DFT results

SrThSc2PtGeN in P4/nmm
functional: r2SCAN meta-GGA
heat of formation: -1.30 eV/atom

K4Ga2O3(O2)2 in P-1
functional: r2SCAN meta-GGA
ρ_calc: 3.29 g/cc
energy above the convex hull of competing phases: 144 meV per atom
cohesive energy Ec: 3.74 eV/atom

Ba2MgO2I2 in I4/mmm
functional: r2SCAN meta-GGA
heat of formation: -2.47 eV/atom

CsSe4S5 in P-1
functional: r²SCAN+rVV10
ρ_calc: 3.39 g/cc
energy above the convex hull of competing phases: 34 meV per atom
cohesive energy Ec: 2.94 eV/atom